{"compound": "cubic CdS(110) on a hexagonal K3Sb(0001) substrate", "method": "r²SCAN+rVV10", "interface separation energy [J/m2]": 0.61, "d_min (film–substrate) [Å]": 2.78, "interface dipole barrier [eV]": 2.03}
{"compound": "monolayer MoS2 on Tl(10-10)", "method": "r²SCAN+rVV10", "Wad (unrelaxed) [J/m2]": 0.457, "sheet-to-surface distance [Å]": 2.913, "work function Φ of the contact [eV]": 3.657, "vacuum level with the sheet relative to that without it [eV]": 0.832}
{"compound": "Fm-3m HfN(100) on Pnma CaSnO3(001)", "method": "r²SCAN+rVV10", "remark": "this method failed a lab check: work of separation", "interface separation energy [J/m2]": 3.28}
{"compound": "amorphous Si0.6Sc0.4O1.8 deposited on Si3Ge", "method": "dielectric-dependent PBE0", "remark": "a learned potential made the glass; this method failed its lab check", "calculated Eg of the dielectric [eV]": 7.853}
{"compound": "HfZn2 on ZnO(10-10)", "method": "DFT (r2SCAN)", "interfacial energy per unit area (γ_int) [J/m2]": -0.30}
{"compound": "film of orthorhombic HfSi(110) on monoclinic ScNbO4(110)", "method": "r²SCAN+rVV10 with HSE06 band edges", "remark": "this method failed a lab check: a barrier's change between two metals on one substrate", "n-type Schottky barrier [eV]": 0.60, "p-type Schottky barrier [eV]": 4.53}
{"compound": "cubic Na2S(111) on a rock-salt PbPo(111) substrate", "method": "r²SCAN+rVV10", "interface separation energy [J/m2]": 0.39, "d_min (film–substrate) [Å]": 3.22, "interface dipole barrier [eV]": -1.01}
{"compound": "Cu(111) on Pt2Si(100) (ThH2 structure)", "method": "r²SCAN+rVV10", "work of interfacial separation per unit area [J/m2]": 3.13, "work of adhesion (limited to the metal's work of cohesion) [J/m2]": 3.13, "contact angle θ [°]": 46, "separation between the metal and substrate slabs [Å]": 2.10}
{"compound": "tetragonal TaMoN(001) on a cubic ScNiSb(100) substrate", "method": "r²SCAN+rVV10", "d_min (film–substrate) [Å]": 1.84, "interface dipole barrier [eV]": -1.03}
{"compound": "monoclinic Nb2O5(100) on a rhombohedral CaPdF6(01-12) substrate", "method": "r²SCAN+rVV10", "interface separation energy [J/m2]": 0.94, "d_min (film–substrate) [Å]": 2.18, "interface dipole barrier [eV]": -0.25}
{"compound": "P63mc GaN(10-10) on I41/amd TaBO4(110)", "method": "r²SCAN+rVV10", "interface separation energy [J/m2]": 1.12, "d_min (film–substrate) [Å]": 2.00}
{"compound": "monoclinic Y2SiO5(11-1)/monoclinic Al2Ge2O7(100) heterojunction", "method": "r²SCAN+rVV10 with HSE06 band edges", "ΔEv (Y2SiO5 relative to Al2Ge2O7) [eV]": 0.80, "ΔEc (Y2SiO5 relative to Al2Ge2O7) [eV]": 1.70}
{"compound": "film of tetragonal FeNi(101) on hexagonal Al5C3N(0001)", "method": "r²SCAN+rVV10 with HSE06 band edges", "remark": "this method failed a lab check: a barrier's change between two metals on one substrate", "n-type Schottky barrier [eV]": 0.71, "p-type Schottky barrier [eV]": 1.59}
{"compound": "cubic Ge(110)/tetragonal AgInS2(110) heterojunction", "method": "hybrid DFT (HSE06)", "remark": "not checked against measurements", "ΔEv (Ge relative to AgInS2) [eV]": 1.41, "ΔEc (Ge relative to AgInS2) [eV]": 0.67}
{"compound": "cubic LuS(100) on a hexagonal CaIn2P2(10-10) substrate", "method": "r²SCAN+rVV10", "remark": "this method failed a lab check: work of separation", "interface separation energy [J/m2]": 0.66}
{"compound": "In(101) on an ε-TaN-type TaN(11−20) substrate", "method": "r²SCAN+rVV10", "work of interfacial separation per unit area [J/m2]": 1.12, "work of adhesion (limited to the metal's work of cohesion) [J/m2]": 1.03, "contact angle θ [°]": 0, "separation between the metal and substrate slabs [Å]": 2.30}